tetragonal silver magnesium iodide (Ag2MgI4) in I-42m, No. 121; r2SCAN+rVV10; largest coupling of a longitudinal thickness vibration: 3.8 %; largest longitudinal piezoelectric strain coefficient: 15.8 pC/N; largest longitudinal piezoelectric stress coefficient: 0.23 C/m²; largest transverse coefficient e31,f of a clamped film: 0.23 C/m²; largest longitudinal piezoelectric voltage coefficient: 281.2 mV m/N; largest harvesting figure e31,f²/ε: 1.0 GPa
trigonal cesium tin vanadium oxide (CsSnVO4) in P3m1, No. 156; r2SCAN+rVV10; net magnetic moment: 0.00 μB per atom
TcH2 in Fm-3m; r²SCAN; volume: 6.7 Å³ per atom
Pt2NiSi in I4/mcm; r2SCAN, for the best-conducting or the mean polarisation; energy of the lowest plasmon for the best-conducting or the mean polarisation: 18.84 eV
Ba2TiGeO6 in Fm-3m; HSE06; calculated band gap: 4.09 eV
rhombohedral sodium zinc indium sulfide (NaZn2InS4) in R-3m, No. 166, temperature: 300; r²SCAN; lattice thermal conductivity in its best direction at 300 K by the Boltzmann equation in r2SCAN: 5.93 W/(m K); lattice thermal conductivity in r2SCAN at 300 K in the worst direction: 2.60 W/(m K); ratio of the lattice thermal conductivity in r2SCAN at 300 K in the best direction to that in the worst: 2.3; mean lattice thermal conductivity with one isotope of each element at 300 K by the Boltzmann equation in r2SCAN: 4.93 W/(m K); share of the heat-carrying phonons' scattering that is by four-phonon collisions at 300 K by the Boltzmann equation in r2SCAN: 8 %; free path beyond which half of the heat is carried at 300 K by the Boltzmann equation in r2SCAN: 32.2 nm
tetragonal yttrium rhodium hydride (Y2RhH2) in I4/mmm, No. 139; r²SCAN; volume: 15.0 Å³ per atom
SrCa3Pd in Aem2; r²SCAN; calculated band gap: 0.00 eV
SrMg2Sb2 in P-3m1; HSE06; calculated least direct gap: 2.21 eV
ThPdPb in P-62m; r2SCAN+rVV10; volume: 24.2 Å³ per atom
monoclinic lithium barium carbide (Li3BaC2) in C2/m, No. 12; GGA-PBEsol; calculated band gap: 0.00 eV
monoclinic Hg2CaB6O12 in C2, No. 5; HSE06, of the electrons alone, at long wavelengths; birefringence: 0.227; refractive index: 1.663